PtS4Se2Zr2, isolated sheet / DFT (r2SCAN) / mean nearest-neighbour distance 2.479 Å / separation of the outermost nuclei along the surface normal 3.116 Å / a-axis lattice constant 6.275 Å / lattice parameter b 10.88 Å / average distance from Zr to its 6 nearest neighbors 2.610 Å / average distance from Pt to its 6 nearest neighbors 2.473 Å